Calculated properties

[r²SCAN+rVV10//rev-vdW-DF2] Al(C2H5)Cl* fragmentation step giving AlCl* + C2H5* on a RuAl(110) slab with an Al/Ru mixed termination (remark: the same calculation in rev-vdW-DF2 missed its lab check; an earlier saddle may be higher; the slab's lower magnetic state isn't used): activation energy (Ea) relative to the adsorbed reactant state = 0.20 eV
[RPBE//rev-vdW-DF2] CC(O)CC(CF3)O* → CCCC(CF3)O* + O*, Al/Cu-terminated θ-CuAl2(101) (remark: not checked against measurements; the surface itself rearranges): reaction energy with each species adsorbed separately = -0.75 eV
[r2SCAN] amorphous Ga-Zn oxide (Ga:Zn = 1:1), O atom (bonded to 2 Ga and 2 Zn; 2.77 Å from the defect) at an O vacancy holding one H (charge +1; as H on metal; the missing O was bonded to 1 Ga and 3 Zn; nearest metals Zn at 2.0 Å, Zn at 2.0 Å, Ga at 2.1 Å, Zn at 2.1 Å and Ga at 3.2 Å) (remark: such values missed their lab check; a learned potential made the glass): ¹⁷O quadrupolar coupling constant C_Q = 2.02 MHz, quadrupolar asymmetry parameter ηQ = 0.45
[ωB97M-V//r²SCAN+rVV10] hydroxylated (101) surface of α-cristobalite SiO2, 4.9 OH nm⁻², all single silanols, reaction O-Sb(OEt)2* + Se(SiMe3)2 → O-Sb(OEt)(Se(SiMe3))* + SiMe3(OEt) (ligand swap with a co-reactant; following O-H* + Sb(OEt)3 → O-Sb(OEt)2* + EtOH; the grafted Sb is bonded to one O of the surface), 1.63 nm² supercell (remark: not checked against measurements; includes a rearrangement after desorption): E_des of the gaseous product = -0.15 eV
[RPBE//r²SCAN+rVV10] rearranged form of bare monoclinic ZrO2(001), after replacing 0.9 O per nm² by S, reaction O(surface) + 1/2 S2(g) → S(surface) + 1/2 O2(g), 1.07 nm² cell (remark: not checked against measurements): mean reaction energy between zero coverage and this coverage = 1.52 eV
[optB88-vdW//rev-vdW-DF2] Mo((CH3)3CN)2(N(CH3)2)2 adsorbed on Si-terminated tetragonal MoSi2(112) precovered with 2.4 N(CH3)2 per nm², supercell area of 1.65 nm² (remark: the same calculation in rev-vdW-DF2 missed its lab check on clean surfaces; it binds differently on the clean surface): adsorption energy relative to that on the clean surface (positive = destabilized) = 0.78 eV
[r²SCAN with semicore states] a-InGaZnO (In:Ga:Zn = 2:1:2), In atom (bonded to 6 O at 2.10 to 2.58 Å), pristine, quenched model 6 (remark: such values missed their lab check, which had only other elements; a learned potential made the glass): ¹¹⁵In NQCC (C_Q) = 175 MHz
[LC-ωPBE-D3(BJ)/SMD//B3LYP-D4] Si–O bond cleavage in the low-k organosilicate cluster model Si(CH3)(OH)2–OSi(OH)3 by HF with H3PO4 in aqueous solution, 3 more waters included explicitly, 1 mol dm⁻³ etchant with its components already associated, proceeds associatively (remark: this method missed its lab check): Gibbs energy of activation at 25 °C taken as the largest increase from the reactants or any preceding minimum = 67.5 kJ mol⁻¹, log10 of the Eyring rate constant per bond (s⁻¹) at 25 °C and 1 M preassociated etchant = 1.0
[PBEsol] Sb-doped anatase TiO2 (4 Sb on Ti sites and 1 Ti vacancy per 12 formula units), lowest-energy config. found, stress σ = 0, s.g. P1, ideal anatase axes a ≤ b (remark: not checked against measurements; includes local shifts around the defects): average a-axis polar displacement of titanium atoms = 0.019 Å, site-averaged Ti polar displacement δb = 0.023 Å, average polar shift of Ti in the c direction = 0.004 Å, ionic contribution to the polarization based on formal charges = 3.0 μC/cm2
[r²SCAN on r²SCAN+rVV10 geometries] clean C54 TiSi2(001) surface, surface Ti atom (bonded to 8 Si, and to Cl of the adsorbate; 0.1 Å above the adsorbate-free surface's top heavy atom; one of 2 alike) beside intact adsorbed WCl5, adsorption density 0.64 nm⁻² (remark: the thin slab distorts; the surface is metastable, as it has a lower form; at best metastable, as a reacted form is lower): initial-state Bader charge of Ti (no core hole) = 1.31 e, Q_Bader of Ti (final state, incl. core-hole charge) = 0.92 e
[RPBE] a single Cu adatom on Au(111) under 1.5% of biaxial tension (remark: the same calculation in r2SCAN+rVV10 missed its lab check on metal adatoms): atomic adsorption energy with respect to the isolated atom (negative means binding) = -2.255 eV
[r2SCAN] O vacancy with added S near the amorphous SiO2/amorphous InGaZnO4 interface, a-InGaZnO4 side of interface 1, d = 3.3 Å (remark: one site in one model; includes a wider rearrangement of the stack; a lower structure may be missing; not checked against measurements): energy released on binding a free S atom, with the defect in charge state +2 both before and after = 1.66 eV
[r2SCAN] titanium monosilicide (space group Pnma, no. 62), Zr at the Ti position (remark: not checked against measurements): Zr impurity formation energy, referenced to bulk Zr and bulk Ti = -0.03 eV
[RPBE on r²SCAN+rVV10 geometries] one Pb atom on suspended single-layer 1H-WSe2 with a pair of neighbouring V_Se in the upper face (remark: the same calculation in r2SCAN+rVV10 missed its lab check): E_ads at the most favorable site, referenced to the isolated atom, positive for binding = 2.14 eV, transition-state energy relative to the isolated atom, for passage through the sheet = 3.58 eV, lowest-energy-site energy with respect to an adatom on the pristine monolayer = -1.71 eV, energy difference between the penetration transition state and an adatom on the pristine sheet, positive if the transition state is higher = 4.00 eV
[transition-state theory on r²SCAN+rVV10 with PBEsol's prefactor] single silver adatom at the B-type step edge, with its triangular microfacet, on rhodium (111) (remark: this method missed its lab check on barriers; the slab's magnetism may be an artefact): periphery-diffusion hopping rate per path along the foot of the step at 25 °C = 150000 s⁻¹, periphery-diffusion hopping rate per path along the foot of the step at 100 °C = 3.9e+06 s⁻¹, periphery-diffusion hopping rate per path along the foot of the step at 250 °C = 1.7e+08 s⁻¹, periphery-diffusion hopping rate per path along the foot of the step at 400 °C = 1.3e+09 s⁻¹
[LAK on r²SCAN geometries] amorphous indium gallium oxide with an atomic In:Ga ratio of 2:1, In atom (bonded to 5 O; 3.64 Å from the defect) at interstitial H (charge -1; as a hydroxyl; nearest metals Ga at 2.4 Å, In at 2.5 Å, In at 2.6 Å, In at 2.6 Å and In at 2.9 Å) (remark: such values missed their lab check, which had only other elements; a learned potential made the glass; it may ionize in a larger cell; metals trap two of the electrons, and in HSE06 such forms are almost never as stable as charge +1): ¹¹⁵In NQCC (C_Q) = 225 MHz
[r²SCAN with HSE06 band edges] silicon carbodiimide nitride (space group Aea2, no. 41), Ta at the Si position (remark: a charge may not be stable; a further charge may be stable; the carriers may be the host's own; this method missed its lab check): lowest stable charge state = -3 e
[RPBE//rev-vdW-DF2] TaBr on Al-terminated Al3Ta(110) with 6.5 preadsorbed Al atoms per nm², supercell area of 1.4 nm² (remark: the same calculation in rev-vdW-DF2 missed its lab check on clean surfaces): ΔEf (vs. Ta(s), HBr(g), H2(g)) = -0.60 eV, adsorption energy relative to that on the clean surface (positive = destabilized) = -0.36 eV
[r²SCAN+rVV10] Hf0.25Zr0.75O2 in the antipolar Pbca structure with a cation-site Si doping level of 3.12%, zero stress, one Zr24Hf7SiO64 special quasirandom structure (SQS): cell volume normalised by the number of cation sites = 33.27 Å^3
[r²SCAN+rVV10] bare β-Ga2O3(010), Mo atom (bonded to 6 F, and to O of the surface) of intact adsorbed MoF6, coverage 0.73 per nm² (remark: the surface is metastable, as it has a lower form; partly dissociated, with a bond stretched by over 18%; at best metastable, as a reacted form is lower; a bond of the surface opens): minimum Mo–F bond length = 1.81 Å, largest bond length d(Mo–F) = 2.17 Å, bond length between adsorbate Mo and surface O = 1.73 Å, height relative to the topmost heavy atom of the surface before adsorption = 1.8 Å
[r²SCAN+rVV10//rev-vdW-DF2] reaction N2H4* → 2 NH2* on Ru(0001) precovered with 1.3 dmbd per nm², 1.59 nm² cell, dmbd: 2,3-dimethylbutadiene (remark: the same calculation in rev-vdW-DF2 missed its lab check on clean surfaces' barriers): activation energy (Ea) relative to the adsorbed reactant state = 0.47 eV, activation energy of the reverse reaction from the separately adsorbed products = 2.24 eV
[r2SCAN] amorphous In2O3, O atom (bonded to 3 In; 3.13 Å from the defect) at interstitial H (charge -1; as H on metal; nearest metals In at 1.9 Å, In at 2.0 Å, In at 2.8 Å, In at 3.3 Å and In at 3.6 Å) (remark: not checked against measurements; a learned potential made the glass; usually not the lowest form at this charge; without the cell's charged background, about 0.2 eV higher per unit of positive charge; with the core hole its sign may differ): initial-state O 1s core-level binding energy shift relative to the O average in the defect-free film = -0.56 eV, initial-state ΔBE(O 1s) vs. the same atom without the defect = -0.09 eV
[r²SCAN+rVV10] bare Si(100), with buckled dimers (p(2×2)), band of the bend of CH bonded to two C and Hf (mixed with the skeletal bend at CH bonded to two C and Hf; the 6th highest in wavenumber of 6 such; 4 modes per cell) at the reacting site after the step HfCp(NMe2)3 → Hf(C5H5)(NMe2)2* + NMe2*, 1.2 nm² cell (remark: not checked against measurements; the product may have lower forms): IIR per cell (E ⊥ surface) = 9.1 km/mol
[r2SCAN] amorphous indium zinc oxide with an atomic In:Zn ratio of 1:2, O atom (bonded to 2 In and 2 Zn; 3.59 Å from the defect) at interstitial H (charge -1; as H on metal; nearest metals Zn at 1.7 Å, Zn at 1.7 Å, Zn at 2.6 Å, Zn at 2.7 Å and Zn at 2.9 Å) (remark: not checked against measurements; a learned potential made the glass; usually not the lowest form at this charge; includes a lasting rearrangement of the glass; without the cell's charged background, about 0.2 eV higher per unit of positive charge; with the core hole its sign may differ): initial-state O 1s core-level binding energy shift relative to the O average in the defect-free film = -0.25 eV, initial-state ΔBE(O 1s) vs. the same atom without the defect = -0.09 eV